Simulation summary

Al₃MgBa (I4̄m2), +2% uniaxial deformation along [100] by optB88-vdW -> DOS near EF (about ±0.2 eV) 0.374 states/eV per atom, elastic strain energy 2.178 meV/atom, stress along the uniaxial loading direction (positive for tension) 1.337 GPa
Mg2PbHgTe4 (P3m1) by GGA-PBEsol -> average electron effective mass 0.14 m_e
RhCuAg3 (Cm) by optB88-vdW -> V/N 15.9 A^3/atom
VTa₂MoC₃ (R3m) by GGA-PBEsol -> lowest zone-center optical phonon frequency (negative if imaginary) 68.85 1/cm, 300 K lattice-scattering resistivity in the basal plane 47.91 uOhm cm, phonon-limited electrical resistivity ρc at 300 K 77.43 uOhm cm, EPC constant λ 0.628, 300 K electron mean free path 3.005 nm
ZnSnSe₂ (Cm) by r²SCAN -> average electron effective mass 0.68 m_e
LuScV2O8 (I-4) by WC -> computed bandgap energy 2.39 eV
AcCuF6 (C2/m), at 7.5 GPa by HSE -> V/N 12.0 A^3/atom
Mo₂V₃ (R3̄m), under an applied pressure of 3 GPa by PET-OMat-S (machine-learned potential) -> V/N 14.1 A^3/atom